Boltzmann equation in the hybrid HSE06 predicts that Au3 Ge2 P6 Si3 (space group I-43m, cubic) (temperature: 300) has a mean lattice thermal conductivity in HSE06 at 300 K of 0.49 W/(m K), a lattice thermal conductivity in its worst direction at 300 K by the Boltzmann equation in HSE06 of 0.49 W/(m K), a ratio of the best direction's lattice thermal conductivity to the worst's at 300 K by the Boltzmann equation in HSE06 of 1.00, a mean width of the phonons, as a share of their frequency, in HSE06 at 300 K of 7.7 % and a share of the lattice thermal conductivity that is tunnelling between modes at 300 K by the Boltzmann equation in HSE06 of 46.46 %. r²SCAN+rVV10 gives orthorhombic CaNbO$_3$ a spin polarisation of the current, negative for the minority spin of 0.00 %, a root-mean-square Fermi velocity of 4.88 10⁵ m/s, a lowest plasma frequency of any direction of 3.88 eV, a resistivity times mean free path of 14.9 10⁻¹⁶ Ω m², a resistivity times mean free path, along the best axis of 13.5 10⁻¹⁶ Ω m² and a resistivity times mean free path, along the worst axis of 15.8 10⁻¹⁶ Ω m². r²SCAN+rVV10 predicts that marshite (CuI) has a density of 5.91 g/cm³, an energy above competing phases of 26 meV/atom and a cohesive energy of 2.96 eV/atom. In the lab, it shows a density of 5.68 g/cm³ (marshite, cubic, specific gravity) and a cohesive energy of 2.65 eV per atom. r²SCAN+rVV10 gives Bi1 Sb1 (space group P4/mmm, tetragonal) a density of 8.71 g/cm³, a cohesive energy of 2.61 eV/atom and a states at Fermi level of 0.529 per eV per atom. Experimentally, Bi1 Sb1 (R-3m) has a density of 8.392 g/cm³ (284.15 K, specific gravity of Bi-Sb alloy). DFT-r2SCAN predicts that O6 Pb1 Sb1 Sn1 (space group P312, trigonal) has a shear modulus of 59 GPa and a Young's modulus of 152 GPa. Meep, on r²SCAN+U with the gap of HSE06 predicts that TiV2O6 (space group P42/m) (gap: HSE06, wavelength: 248, period: 100, width: 30, height: 150) has a wire-grid extinction ratio at 248 nm of 34.9 dB and a wire-grid transmittance at 248 nm of 37 %. DFT-r2SCAN predicts that Cu1 Fe1 Ni6 (space group Fm-3m, cubic) has a largest atomic moment of 3.12 μB, a magnetisation of 0.92 T, a size of the spin polarisation at Fermi level of 57 % and a lead of parallel spins over the best other order of 66 meV per magnetic atom. DD-r²SCANH with spin-orbit coupling predicts that In1 S2 Y1 (space group R-3m, rhombohedral) has a calculated band gap of 1.8 eV. DFT-PBEsol predicts that B1 Nb6 Ti2 (space group Cmcm, orthorhombic) has a formation energy of -0.1 eV per atom. DFT-r2SCAN gives Cr3 Si1 V1 (space group R3m, rhombohedral) a largest atomic moment of 2.10 μB, a magnetisation of 0.00 T and a lead of parallel spins over the best other order of -146 meV per magnetic atom. DFT-r2SCAN predicts that Co2 Lu1 Si2 (space group P4/nmm, tetragonal) has a density of 8.35 g/cm³, an energy above competing phases of 80 meV/atom, a cohesive energy of 5.30 eV/atom and a states at Fermi level of 0.69 per eV per atom. DFT-r2SCAN predicts that Ba4 Nb4 O24 Pb3 Ti4 (space group P-42m, tetragonal) has a calculated band gap of 0.0 eV. DFT-r2SCAN gives B10 Ni1 Y2 (space group Pbam, orthorhombic) a volume of 10 Å³ per atom. DFT-HSE06 gives O4 Pb2 Ti1 (space group P4$_2$/mbc, tetragonal) a net magnetic moment of 0.0 μB per atom. r²SCAN with independent particles and HSE06's gap, at long wavelengths predicts that Li2 Nb6 O24 Ti1 Tl12 (space group C2/m, monoclinic) has a long-wave birefringence by independent particles of 0.069 and a long-wave refractive index by independent particles of 2.11. r²SCAN+rVV10 gives Ga3 Mo4 S1 Se10 (space group P321, trigonal) a density of 5.88 g/cm³, an energy above competing phases of 7 meV/atom and a cohesive energy of 4.25 eV/atom.